[r2SCAN] interstitially incorporated Ge in H-containing amorphous SiOCN (11% H), lowest-energy site per supercell, averaged over supercells (remark: not checked against measurements; the glass is a bond-switching model): (2+/0) defect level above the top of the valence band = 1.17 eV
[HSE06 on r2SCAN geometries] GaAs (space group F-43m), Be on Ga's site at the As core of the perfect 60° dislocation, Burgers vector 1/2⟨110⟩, line along ⟨110⟩, glide plane (111), core structure: glide set, with a 5/7 ring and a single period, one defect per 16.0 Å of line (remark: not checked against measurements): thermodynamically stable defect charge state at the core, midgap Fermi level = -1 e, ground-state charge of the defect in bulk material away from the dislocation, E_F at the middle of the band gap = -1 e
[transition-state theory on PBEsol with r2SCAN+rVV10's prefactor] Mg/Cu(110) (single adatom) (remark: the same calculation in r2SCAN+rVV10 missed its lab check on barriers): site-to-site jump frequency per path along the second-easiest direction at 25 °C = 0.014 s⁻¹, site-to-site jump frequency per path along the second-easiest direction at 100 °C = 12 s⁻¹, site-to-site jump frequency per path along the second-easiest direction at 250 °C = 28000 s⁻¹, site-to-site jump frequency per path along the second-easiest direction at 400 °C = 2.1e+06 s⁻¹
[r2SCAN] Bi at the bcc Mo Σ5 (310)[001] symmetric tilt GB, solute coverage of one atom per 0.78 nm² (remark: not checked against measurements): ΔE_seg,FS from substitutional bulk Mo, minimum-energy site on either fracture surface, negative if bound = -4.73 eV